Computed values

We ran DFT-HSE06 on Sn6SiO8 (#4) and found that its calculated E_g (direct) is 2.71 eV and its calculated electronic band gap E_g with SOC included is 2.62 eV.
We ran r2SCAN+rVV10 on a neutral Sb vacancy in ScSbS3 (Pnma) (Sb-rich) and found that its formation energy E_f is 2.91 eV.
When příbramite (CuSbSe2) (Pnma) is calculated with the study of doping limits (r2SCAN+rVV10, against HSE06's band edges), the n-type doping limit below the conduction band minimum is 0.48 eV, the p-type Fermi level limit above E_v is -0.31 eV and the lower of the n-type and p-type doping limits is -0.31 eV.
We ran DFT-r2SCAN on Ti7Sn3O20 (#65) and found that its cell volume per atom is 10.9 Å3/atom.
We ran r2SCAN+rVV10 on SrCoSi (#129) and found that its cell volume per atom is 22.5 Å3/atom.
When BaZrTeO6 (P-31c) is calculated with r2SCAN+rVV10, the calculated energy band gap is 3.50 eV.
We ran DFT-r2SCAN on monoclinic Nb12WO33 and found that its E_f is -2.84 eV/atom.
When Zn2OSe (#122) is calculated with DFT-r2SCAN, the density is 5.71 g/cm3, the energy relative to competing phases is 102 meV per atom and the cohesion energy is 3.22 eV/atom.
When magnesium bismuthide (#206) is calculated with DFT-r2SCAN, the calculated energy band gap is 1.03 eV. Measurements on Mg3Bi2 (amorphous) find an optical gap of 0.26 eV (film, 85 K, as deposited, unannealed, optical absorption).
When Mo2NiP (#11) is calculated with DFT-r2SCAN, the modulus of elasticity in shear is 84 GPa and the elastic modulus is 228 GPa.
We ran r2SCANh on Zn15Si17As16P16 (#5) (no spin) and found that its cell volume per atom is 20.1 Å3/atom.
When NaAgCl4 (#14) is calculated with DFT-HSE06, the calculated E_g (direct) is 1.89 eV.
When a tetragonal strontium titanate(103) slab (#140) is calculated with DFT-r2SCAN, the surface energy σ is 1.25 J m⁻².
We ran r2SCAN+rVV10 on a neutral Te vacancy in Tm5Te8 (C2/m) (Te-rich) and found that its formation energy E_f is 1.17 eV.
We ran DFT-r2SCAN on the (111) surface of CaMg11Al (C2/m) and found that its surface energy σ is 0.79 J m⁻².
We ran DFT-r2SCAN on a Ti3O(11-23) slab (#163) and found that its surface energy σ is 2.13 J m⁻².
When a neutral Sc vacancy in ScAsS (P4/nmm) (Sc-rich) is calculated with DFT-r2SCAN, the formation energy E_f is 6.20 eV.
When a neutral vacant tellurium site (Vac(Te)) in gallium germanium telluride (#166) (Te-rich) is calculated with r2SCAN+D4, the formation energy E_f is 2.76 eV.
When Na2Ni3O5 (#2) is calculated with r2SCAN+U+rVV10, the density is 5.18 g/cm3 and the energy relative to competing phases is 41 meV per atom.
We ran the study of a defect (r2SCAN+rVV10, against HSE06's band edges) on a substitutional phosphorus impurity at the selenium site (P(Se)) in diselenium pentoxide (#14) and found that its formation energy of the defect with the Fermi level at mid-gap, under growth conditions that favour it is -0.68 eV.
When an orthorhombic nickel germanide(011) slab (#62) is calculated with DFT-r2SCAN, the E_ads of H2O (r2SCAN) is -0.29 eV, the E_ads of NH3 (r2SCAN) is -0.62 eV and the r²SCAN relative adsorption energy ΔΔE_ads(H2O − NH3) is 0.332 eV.
When a Ca2Ni3O8(201) slab (#12) (no spin) is calculated with r2SCAN+rVV10, the surface energy σ is 1.75 J m⁻².
We ran r2SCANh on Cu2HgSiTe3Se (#8) and found that its calculated energy band gap is 0.69 eV.
We ran DFT-r2SCAN on Y3Mg2Cu3 (#63) and found that its calculated energy band gap is 0.00 eV.
When Cu2InO4 (#88) is calculated with DFT-r2SCAN, the bulk elastic modulus is 175 GPa.
We ran r2SCAN+rVV10 on AlGeO3 (#162) and found that its density is 4.23 g/cm3, its energy relative to competing phases is 37 meV per atom and its cohesion energy is 5.76 eV/atom.
When La3GaO6 (#36) is calculated with DFT-HSE06, the calculated E_g (direct) is 5.65 eV, the calculated electronic band gap E_g with SOC included is 5.50 eV, the density is 6.15 g/cm3 and the energy relative to competing phases is 2 meV per atom.
When MgCoNi (#74) is calculated with DFT-r2SCAN, the E_f is -0.07 eV/atom.
We ran r2SCAN+rVV10 on the (110) surface of TiCu3 (Fm-3m) and found that its electron work function is 4.48 eV.
We ran r2SCAN+rVV10 on a K2Nb3Br9(130) slab (#12) (remark: perhaps lowered by a distortion) and found that its surface energy σ is 0.24 J m⁻².
We ran DFT-r2SCAN on interstitial boron (B(i)) in hcp cobalt (#194) and found that its single-atom boron binding energy in the host is -0.65 eV, its ΔV on adding one B atom is 11.5 Å³ and its difference in total cell magnetic moment (with minus without one interstitial B atom) is 1.47 μB.
When a Ta3Se4(10-10) slab (#176) is calculated with r2SCAN+rVV10, the surface energy σ is 0.80 J m⁻².